Simulation summary

Calculations on vanadium on the Si site adjacent to the C vacancy in 4H-SiC (C(h) and Si(h) sites, total moment 1 μB at q = +2 and 2 μB at q = +1, metastable geometry at q = +2) with DD-r²SCAN (remark: such values missed their lab check) yield an emission linewidth at 0 K for electron capture by the +2 charge state of 0.36 eV.